Q: What does r2SCAN+rVV10//rev-vdW-DF2 give for a layer of surface-bound SiH<sub>3</sub> on (021)-oriented ZrSi<sub>2</sub> with silicon termination (unit cell with c < a < b) (0.92 nm² surface supercell) (remark: not checked against measurements; at best metastable in rev-vdW-DF2)?
A: The mean energy of formation per adsorbate from SiH<sub>4</sub>(g) and H<sub>2</sub>(g) at 8.7 per nm² is -0.31 eV and the mean energy of formation per adsorbate from SiH<sub>4</sub>(g) and H<sub>2</sub>(g) at 9.8 per nm² is -0.10 eV.

Task: estimate the RPBE//r2SCAN+rVV10 result for the reaction AlCl3* → Al vacancy + AlCl3(g) at a top Al atom (originally bonded to 5 F) on glassy AlF<sub>3</sub> (surface unit cell of 1.39 nm²) (remark: not checked against measurements; a state may be metastable; one site of one small amorphous model).
Answer: energy cost of releasing the etch product from the surface into the gas phase 1.24 eV

Q: What does r2SCAN give for a single N-for-O substitution in an amorphous oxide with cation composition In:Ga:Zn = 2:1:3 (charge -1, as a nitride ion, with N bonded to Zn at 1.88 Å, Zn at 2.04 Å, In at 2.14 Å, In at 2.30 Å) (remark: a learned potential made the glass)?
A: The highest local vibrational mode frequency of the defect (harmonic, frozen host) is 575 cm^-1 and the q<sub>Bader</sub> of that N is -1.48 e.

Task: estimate the r2SCAN+rVV10 result for t-Hf<sub>0.5</sub>Zr<sub>0.5</sub>O<sub>2</sub>(100) (space group P42/nmc) between Si-terminated CoSi<sub>2</sub>(001) electrodes in short circuit (8 cation planes thick, ordered alloy, clamped to the polar phase's lattice, pseudocubic indices, fourfold axis in the plane along the polar phase's long axis, fluorite-type CoSi2 strained to fit the film, abrupt single-domain model, planes counted from an interface, mean of both sides) (remark: not checked against measurements; the electrode is strained by up to 5.1%; the film didn't stay uniform, so its phase and any polarization are only the starting ones).
Answer: PDOS of cation plane 1 at the Fermi level 0.105 per eV per cation, PDOS of cation plane 2 at the Fermi level 0.0077 per eV per cation, PDOS of cation plane 3 at the Fermi level 0.000235 per eV per cation and PDOS of cation plane 4 at the Fermi level 2.7e-05 per eV per cation

Q: What does ωB97X-D3(BJ) give for gaseous WMe5 (name: pentamethyltungsten)?
A: The net Hirshfeld charge on the W atom is 0.58 e, the lowest Hirshfeld charge on a single methyl ligand is -0.13 e, the most positive net charge on a single CH3 ligand from Hirshfeld population analysis is -0.07 e, the W Hirshfeld spin population is 0.87, the lowest integrated Hirshfeld spin density on a single CH3 ligand is 0.01 and the maximum Hirshfeld spin on an individual methyl ligand is 0.03.

Task: estimate the HSE06 result for Cr on Ti's site in rutile TiO2 (P42/mnm) (remark: this method missed its lab check).
Answer: maximum stable charge state 2 e and minimum stable charge q<sub>min</sub> -2 e

Q: What does PBEsol on rescaled r2SCAN geometries give for a freestanding nanowire (growth direction [100], diameter 0.46 nm) of tetragonal WSi<sub>2</sub> (tungsten silicide) (I4/mmm) (4 atoms per unit cell, composition W<sub>2</sub>Si<sub>2</sub>, T = 300 K, transport along the wire axis) (remark: not checked against measurements; the relaxation wasn't fully converged; functionals differ widely on its moments)?
A: The G<sub>ball</sub> is 3.96 G₀, the ballistic conductance per unit cross-sectional area is 1.84 ×10¹⁵ S/m², the ballistic conductance per area normalized to the bulk value is 13.5 and the conductivity relative to bulk at the same constant relaxation time is 13.4.

Task: estimate the optB88-vdW//rev-vdW-DF2 result for Ir(CH<sub>2</sub>CHCH<sub>2</sub>)(CH<sub>2</sub>CHCH) on Ir(111) (remark: the same calculation in rev-vdW-DF2 missed its lab check).
Answer: formation energy, ΔE<sub>form</sub>, using solid Ir, CH<sub>4</sub> gas and H<sub>2</sub> gas as references 4.78 eV

Task: estimate the r2SCAN+rVV10 result for the reaction MoF6 → MoF5* + F* (opening one of the surface's Si-O bonds) on methylated a-SiO<sub>2</sub> (SiOCH model) with 2.8 Si-CH<sub>3</sub> and 1.4 OH per nm² (1.45 nm² surface unit cell) (remark: one patch of a glass that a learned potential made; the slab may have a lower form).
Answer: Mo–O separation at the saddle point for the bond that forms 2.25 angstrom, F–Si separation at the saddle point for the bond that forms 2.00 angstrom, Mo–F separation at the saddle point for the bond that breaks 2.00 angstrom, O–Si separation at the saddle point for the bond that breaks 1.78 angstrom and lower bound on the imaginary frequency along the reaction coordinate at the transition state 92 cm^-1

Q: What does transition-state theory with Eckart tunneling on r2SCAN-D4//ωB97X-D3(BJ) give for the gas-phase silylation reaction NiCl<sub>2</sub> + SiH<sub>4</sub> → Ni(SiH<sub>3</sub>)Cl + HCl (remark: not checked against measurements)?
A: The base-10 logarithm of the limiting high-pressure rate constant k<sub>∞</sub> in cm³ molecule⁻¹ s⁻¹ at 100 °C is -25.4, the base-10 logarithm of the limiting high-pressure rate constant k<sub>∞</sub> in cm³ molecule⁻¹ s⁻¹ at 200 °C is -21.9, the base-10 logarithm of the limiting high-pressure rate constant k<sub>∞</sub> in cm³ molecule⁻¹ s⁻¹ at 300 °C is -19.8 and the base-10 logarithm of the limiting high-pressure rate constant k<sub>∞</sub> in cm³ molecule⁻¹ s⁻¹ at 400 °C is -18.4.

Task: estimate the PBEsol ΔSCF on r2SCAN+rVV10 geometries result for a Cl atom (bonded to 3 Rh of the surface) of reacted SiMeCl3 (split into CH3Cl2Si (on Rh) and Cl (on Rh)) on bare Rh(111) (coverage 1.01 per nm²) (remark: not checked against measurements; other products may be lower).
Answer: core-level Cl 2p3/2 binding-energy shift (relative to Cl bonded to Si in gaseous SiMeCl3, after adding the adsorbate-free surface's work function) -2.20 eV

Task: estimate the RPBE ΔSCF on r2SCAN+rVV10 geometries result for a C atom (bonded to H and 2 C, and to Ru of the surface; C-C 1.42 to 1.51 Å, C-surface Ru 2.17 Å) of intact adsorbed thiophene on Ru(0001) with a quarter monolayer of atomic oxygen adsorbed at hcp hollows in a (2×2) arrangement (at a coverage of 0.99/nm²) (remark: its lab check passed, but had no case like this; partly dissociated, with a bond stretched by over 18%; a bond of the surface opens).
Answer: C 1s core-electron binding energy (CEBE) from E<sub>F</sub> on a scale anchored to one measured line 283.87 eV